DFT results

crystal & symmetry & system & theory & result \\
\hline
cubic PtSiS & P2$_{1}$3 & - & r²SCAN, from the elastic constants & longitudinal sound speed of a polycrystal 5.71 km/s; shear sound speed of a polycrystal 3.27 km/s; Debye temperature from the elastic constants 424 K \\
rhombohedral SrZr(BO$_{3}$)$_{2}$ & R$\bar{3}$ & temperature: 300 & Boltzmann equation in PET-OMat, on a structure that the potential relaxed and DFT didn't & share of the lattice thermal conductivity that is tunnelling between modes at 300 K by the Boltzmann equation in a learned potential 8 %; share of the heat-carrying phonons' scattering that is by four-phonon collisions at 300 K by the Boltzmann equation in a learned potential 9 %; free path beyond which half of the heat is carried at 300 K by the Boltzmann equation in a learned potential 19.4 nm \\